Calculated properties

At the B3LYP-D4/C-PCM level, the intermediate in the aqueous cleavage of the Si-Cl bond of Si(SiH3)3-Cl (a cluster model of silicon after a halogen's etch) by acid hydrolysis with H3O⁺ (4 further explicit waters, etchant at 1 mol/L, associative path; at this point: adduct) shows a Si–Cl distance to the leaving group of 2.433 angstrom, an internuclear separation R(Si–O) of the new bond of 2.022 angstrom and an angle between the newly bound group and the leaving group at the reaction center of 178 degrees.